amorphous InGaZnO4 quenched at 270 K/ps, In atom (bonded to 5 O; 2.82 Å from the defect) at interstitial H (charge -1; as a hydroxyl; nearest metals Ga at 2.4 Å, In at 2.5 Å, Zn at 2.5 Å, In at 2.8 Å and In at 2.8 Å) by HSE06 on r2SCAN geometries (remark: such values missed their lab check, which had only other elements; a learned potential made the glass; metals trap two of the electrons, and in HSE06 such forms are almost never as stable as charge +1; includes a lasting rearrangement of the glass) -> ¹¹⁵In nuclear quadrupole coupling constant (C_Q) 260 MHz
low quartz (silica), pair made of F replacing O and P replacing Si, C1-symmetric defect with net charge 0 by HSE06 at r2SCAN's lattice -> mean P–O distance (defect P to 3 O neighbours) 1.619 angstrom, F-Si bond distance at the defect site 1.570 angstrom